HSE06 on r2SCAN geometries gives an In atom (bonded to 6 O; 2.50 Å from the defect) at interstitial H (charge +1; as a hydroxyl; nearest metals In at 2.5 Å, In at 2.5 Å, Ga at 2.5 Å, Ga at 2.5 Å and In at 2.9 Å) in amorphous multicomponent oxide with In, Ga and Zn cations in a mole ratio of 2:1:1 (remark: such values missed their lab check, which had only other elements; a learned potential made the glass) a quadrupole coupling C_Q of ¹¹⁵In of 317 MHz.
TASK on r2SCAN geometries predicts that Zn-substituted AlAs (F-43m, Al-site dopant fraction 6.25%, dopant concentration 1.4×10²¹ cm⁻³) (periodic array of neutral dopants, at the undoped r2SCAN lattice, no spin-orbit coupling) (remark: not checked against measurements) has a Fermi level below the valence band edge (undoped host with as many holes in jellium) of 0.231 eV.
DFT (PBEsol) gives the band of the torsion of OH bonded to Hf (one mode per cell) at the reacting site after the step O-Hf(NEtMe)(OH)2* + H2O → O-Hf(OH)3* + HNEtMe (earlier: Hf(NEtMe)4 binds at O-H and loses NEtMe as HNEtMe, then H2O replaces the grafted group's NEtMe with OH, releasing HNEtMe (twice)) on α-cristobalite SiO2(101) with 4.9 single silanols per nm² (1.6 nm² cell) (remark: not checked against measurements; the product may have lower forms; less sure, as it couples to atoms that were held; rough, from few k-points) an infrared intensity (per cell, summed over both in-plane directions) of 30 km/mol.
r2SCAN+rVV10 + harmonic transition-state theory on rescaled r2SCAN geometries and vibrations predicts that phosphorus hopping between interstitial positions in W in Pm$\bar{3}$n, No. 223 (under 1 bar of P2, as if the solution stayed dilute and no compound formed) (remark: not checked against measurements) has a log10 of the permeability in atoms/(m s) (100 °C) of -27.9, a log10 of the permeability in atoms/(m s) (400 °C) of -7.6 and a log10 of the permeability in atoms/(m s) (800 °C) of 1.8.
r2SCAN on r2SCAN+rVV10 geometries predicts that reacted SiHCl3 (split into Cl3Si (on Pt) and H (on Pt)) on adsorbate-free Pt(111) (coverage 0.94 per nm²) (remark: other products may be lower) has a work function with the adsorbate of 5.74 eV.
binary-encounter-Bethe (BEB) theory on G0W0 levels//ωB97X-D3(BJ) gives gaseous Se(SH)2 (name: bis(sulfanyl)selenium) (remark: not checked against measurements) an electron energy at the peak of the ionization cross section of 58 eV.
HSE06 ΔSCF on r2SCAN geometries gives the nearest metal to an H on metal at an O vacancy holding two H (charge 0) in a-GaZnO (Ga:Zn = 5:1) (remark: not checked against measurements; a learned potential made the glass; some sites include a lasting rearrangement of the glass) a core-level Ga 2p binding-energy shift (relative to its element's mean in the defect-free film, mean over 16 sites where that is Ga) of -0.11 eV, a core-level Ga 2p binding-energy shift (relative to its element's mean in the defect-free film, lowest of 16 sites where that is Ga) of -0.54 eV, a core-level Ga 2p binding-energy shift (relative to its element's mean in the defect-free film, highest of 16 sites where that is Ga) of 0.25 eV, a scatter (1σ) of the core-level Ga 2p binding-energy shift (over 16 sites where that is Ga) of 0.24 eV, a core-level Ga 2p binding-energy shift (relative to its element's mean in the defect-free film, mean over the 6 sites where it's bonded to 3 O and 1 H) of -0.09 eV and a core-level Ga 2p binding-energy shift (relative to its element's mean in the defect-free film, mean over the 3 sites where it's bonded to 3 O and 2 H) of 0.20 eV.
DD-PBE0 + transition-state theory with r2SCAN prefactors predicts that the F dopant at the O site of amorphous In-Ga-O with cation ratio In:Ga = 2:1 (mean over sites) (remark: a learned potential made the glass; not checked against measurements; a lower hop is often missed; one hop doesn't show how mobile it is) has a log10 of the lowest-barrier hop's rate per second (charge +1, F moves to another place, at 100 °C) of -5.8, a log10 of the lowest-barrier hop's rate per second (charge +1, F moves to another place, at 250 °C) of -0.3 and a log10 of the lowest-barrier hop's rate per second (charge +1, F moves to another place, at 400 °C) of 2.7.
r2SCAN+rVV10 gives a surface Cu atom (bonded to 9 Cu, and to C of the adsorbate; level with the adsorbate-free surface's top heavy atom; one of 5 alike) beside the adsorbed product of the step CCTBA → CO* + C11H10Co2O5* (CCTBA dissociates at its Co-C bond) on adsorbate-free Cu(111) (coverage 1.14 per nm²) (remark: the product may have lower forms) a shortest bond length Cu-Cu of 2.49 Å, a longest bond length Cu-Cu of 2.53 Å and a bond length Cu-C (to the adsorbate) of 2.01 Å.
r2SCAN meta-GGA predicts that iron on the silicon site ($\mathrm{Fe_{Si}}$) in beta-Si$_{3}$N$_{4}$ (in its lowest form at each charge) (remark: not checked against measurements) has a relaxation volume (charge -2, Fermi level at the valence band top) of 10.2 Å³ and a relaxation volume (charge -2, Fermi level at the conduction band bottom) of 5.6 Å³.
PBEsol ΔSCF on r2SCAN+rVV10 geometries predicts that a C atom (bonded to 3 H and N; C-N 1.45 Å; one of 6 alike) of intact adsorbed Hf(NMe2)4 on hydroxylated MgO(111), with 13.1 bridging OH per nm² (coverage 1.09 per nm²) (remark: its lab check passed, but had no case like this) has a core-level C 1s binding energy (from the vacuum level of the adsorbate-free surface, calibrated to one measured line) of 289.03 eV.
rev-vdW-DF2 gives the reaction HCOOH* → HCOO* + H* on Ir(111) precovered with 1.9 hfac per nm² (1.61 nm² cell, hfac: hexafluoroacetylacetonate) (remark: this method missed its lab check on clean surfaces' barriers; any barrier to entering the layer is left out) an energy of the transition state relative to the gas-phase reactant of -0.27 eV.